First-principles data

We ran r²SCAN on LiZrRhGe (space group F-43m) and found that its calculated smallest direct gap is 2.145 eV.
We ran PET-OMAD-S (machine-learned potential) on In2BiSbSe4 (space group P2/m) and found that its lowest optical phonon at the zone centre (negative if imaginary) is 41.01 cm⁻¹.
We ran PBEsol on ordered Hg0.75Zn0.25Se0.75Te0.25 (space group Pm) and found that its shear modulus (Hill average) is 15.99 GPa, its Young's modulus (Hill average) is 43.42 GPa, its Poisson's ratio (Hill average) is 0.358, its longitudinal speed of sound in a polycrystal is 3.098 km/s, its transverse speed of sound in a polycrystal is 1.459 km/s and its elastic Debye temperature is 160.0 K.
When Ga4P2AsSb (space group P-4m2) is calculated with GFN1-xTB (tight binding) (remark: without LO-TO splitting), the top optical phonon is 320 cm-1.
When Si2S3 (space group R-3m) is calculated with r2SCAN+rVV10 (remark: without LO-TO splitting), the top optical phonon is 498 cm-1.
When CdHgZn5O7 (space group R3m) is calculated with r2SCAN+D4, the volume is 12.9 Å³/atom.
When In6Al2N5As3 (space group Cm) is calculated with PET-OMat-S (machine-learned potential), the lowest optical phonon at the zone centre (negative if imaginary) is 41.54 cm⁻¹.
When LaEr2In3 (space group P4/mmm) is calculated with LDA, the net moment is 0.80 μB/atom.